{"compound": "NdPt3B", "space_group": "P4mm", "method": "r2SCAN", "formation energy [eV atom⁻¹]": -0.96}
{"compound": "BaAgSeF", "space_group": "P4/nmm", "method": "GW (G0W0@r2SCAN)", "theoretical band-gap energy [eV]": 2.60}
{"compound": "AgBi2IrO8", "space_group": "Cmmm", "method": "HSE06", "theoretical band-gap energy [eV]": 0.00}
{"compound": "Sr2CoO4", "space_group": "Cmce", "method": "r2SCAN+U", "hull distance [meV atom⁻¹]": 0.0, "ρ [g/cc]": 5.39}